DFT results

[DFT (PBEsol)] Ca10LaPd10F63 [P3]: average volume per atom = 15.0 Å3/atom